The Al-Ti complex formed by replacing two Ru atoms with one Al and one Ti in elemental ruthenium in P6_3/mmc, #194 (supercell of 96 sites, pair distance 2.77 Å, ideal sites 2.65 Å apart, 4 shared host neighbours) was studied in r2SCAN meta-GGA, where its d_min(Ti-Ru) equals 2.62 Å and its offset Δr(Ti) from the lattice site equals 0.06 Å.
Ti substituting for Al at the Σ7 (321)[-111] symmetric tilt grain boundary in CsCl-type RuAl (3.0 solute atoms per nm²) was studied in r2SCAN meta-GGA (remark: the solute's site lies off the boundary plane), where its closest Ti-Ru approach equals 2.54 Å, its closest Ti-Al approach equals 2.89 Å, its net Bader charge of the Ti solute atom equals 1.49 e and its change in grain boundary normal expansion with respect to the clean boundary equals 0.06 Å.